{"formula": "rhombohedral Mn4GeS8", "sg": "#166", "xc": "r2SCAN", "average Bader charge of Mn [e]": 1.33, "average Bader charge of Ge [e]": 1.12, "average Bader charge of S [e]": -0.81}
{"formula": "orthorhombic AlZnCsF6", "sg": "#74", "xc": "r2SCAN", "V/N [Å^3/atom]": 14.4}
{"formula": "monoclinic InAu3Ge", "sg": "#11", "xc": "r2SCAN", "average Bader volume per Au atom [Å³]": 21.8, "average Bader volume per In atom [Å³]": 19.4, "average Bader volume per Ge atom [Å³]": 16.9}
{"formula": "Os2OBr8", "sg": "C2/m", "xc": "r2SCAN+rVV10", "nearest-neighbour bond length d(Os–O) [angstrom]": 1.82, "nearest-neighbour bond length d(Os–Br) [angstrom]": 2.41}
{"formula": "monoclinic BiIn4Mg3", "sg": "#12", "xc": "r2SCAN", "absorption cross section per particle volume (C_abs/V) for a small sphere immersed in water, 400 to 700 nm [μm²/μm³]": 6.2, "absorption cross section per particle volume (C_abs/V) for a small sphere immersed in water, 700 to 1350 nm [μm²/μm³]": 1.6}
{"formula": "orthorhombic VInCu2S4", "sg": "#40", "xc": "HSE06", "computed smallest valence-to-conduction band separation at the same k-point [eV]": 2.15, "computed band gap with SOC [eV]": 2.06}
{"formula": "monoclinic Mg2AsO4F", "sg": "#9", "xc": "r2SCAN", "energy above the ground-state hull [meV per atom]": 0.0, "atomization energy per atom [eV atom⁻¹]": 4.87, "crystal density [g/cm^3]": 3.68}
{"formula": "rhombohedral SnIn4MnS8", "sg": "#160", "xc": "r2SCAN", "number of 3d electrons per manganese atom in filled states": 5.3, "centroid of the occupied Mn 3d PDOS (EF = 0) [eV]": -3.66, "number of 5s electrons per indium atom in filled states": 0.9, "centroid of the occupied In 5s PDOS (EF = 0) [eV]": -7.33, "number of 5p electrons per indium atom in filled states": 1.5, "number of 5s electrons per tin atom in filled states": 1.7}
{"formula": "SrSn(AsO4)2", "sg": "C2/m", "xc": "r2SCAN shifted to the HSE06 gap", "energy at which direct absorption first reaches 1 per micrometre [eV]": 5.00, "computed absorption onset energy minus bandgap [eV]": 0.37, "energy at which direct absorption first reaches 10 per micrometre [eV]": 6.11, "α at 589 nm (direct transitions only) [per μm]": 0.00, "photovoltaic efficiency limit of a 0.5 μm film from direct optical transitions [%]": 0.0}
{"formula": "tetragonal Ni2Zr2Mg", "sg": "#127", "xc": "r2SCAN", "bulk modulus K [GPa]": 118}
{"formula": "monoclinic WZnO4", "xc": "r2SCAN", "elastic constant C46 [GPa]": -5.4}
{"formula": "tetragonal Rh4TaTi5", "sg": "#123", "xc": "r2SCAN", "absorption cross section per particle volume (C_abs/V) for a small sphere immersed in water, 400 to 700 nm [μm²/μm³]": 12, "absorption cross section per particle volume (C_abs/V) for a small sphere immersed in water, 700 to 1350 nm [μm²/μm³]": 5.4}
{"formula": "orthorhombic In2IrSr", "sg": "#63", "xc": "r2SCAN", "average Bader volume per Sr atom [Å³]": 19.4, "average Bader volume per Ir atom [Å³]": 27.9, "average Bader volume per In atom [Å³]": 24.9}
{"formula": "tetragonal PdLaSb2", "sg": "#129", "case": "121Sb Mössbauer spectrum", "xc": "r2SCAN+rVV10", "average Mössbauer isomer shift (IS) referenced to InSb [mm/s]": -0.08}
{"formula": "tetragonal AlAg4Ca5", "sg": "#123", "xc": "r2SCAN", "density of states at the Fermi energy [per eV per atom]": 0.63}
{"formula": "rhombohedral RbTe3O6F", "sg": "#148", "xc": "r2SCAN", "energy above the ground-state hull [meV per atom]": 0.0, "atomization energy per atom [eV atom⁻¹]": 3.73, "crystal density [g/cm^3]": 5.06, "formation energy per atom including spin-orbit coupling [eV atom⁻¹]": -1.400}
{"formula": "orthorhombic SrZnC2N4", "sg": "#63", "xc": "r2SCAN", "electron DOS effective mass [m_0]": 1.4, "NC (300 K) [cm^-3]": 4.2e+19, "splitting between the lowest and second-lowest conduction bands [eV]": 0.06, "effective mass of holes [m_0]": 1.7, "mh* (DOS) [m_0]": 2.4, "valence band effective density of states Nv at room temperature [cm^-3]": 9.4e+19}
{"formula": "rhombohedral HfCr2MgS6", "sg": "#146", "xc": "r2SCAN shifted to the HSE06 gap", "computed absorption onset energy minus bandgap [eV]": 0.36, "energy at which direct absorption first reaches 10 per micrometre [eV]": 2.09, "α at 589 nm (direct transitions only) [per μm]": 11, "photovoltaic efficiency limit of a 0.5 μm film from direct optical transitions [%]": 20.1}
{"formula": "hexagonal InAuBa", "sg": "#189", "xc": "r2SCAN", "width of the hyperbolic region [eV]": 0.00, "mean imaginary dielectric constant ε₂ due to interband transitions at wavelengths of 800 to 2500 nm": 35}
{"formula": "triclinic Cu2BiBr6", "sg": "#2", "xc": "r2SCAN+U+rVV10", "magnetization M [Bohr magnetons per atom]": 0.00}
{"formula": "triclinic C14H20O4", "sg": "#2", "xc": "r2SCAN+rVV10", "electron mass 3° off the [110] direction [m_0]": 4.2, "electron mass 3° off the [1−10] direction [m_0]": 12}
{"formula": "NbO2F", "sg": "Cc", "xc": "r2SCAN", "electron effective mass m* [m_0]": 0.81}
{"formula": "Ti2ZnGe3", "sg": "Amm2", "xc": "r2SCAN", "imaginary part of the dielectric constant due to interband transitions at 3 eV": 19, "imaginary part of the dielectric constant due to interband transitions at 5 eV": 14}
{"formula": "monoclinic Mo2ZnO7", "sg": "#4", "xc": "r2SCAN", "band-gap shift per unit pressure [meV/GPa]": -123, "computed hydrostatic deformation potential of the gap (dE_g/dlnV) [eV]": 1.62, "computed V(∂Eg^dir/∂V) [eV]": 1.43, "bulk modulus [GPa]": 13.1}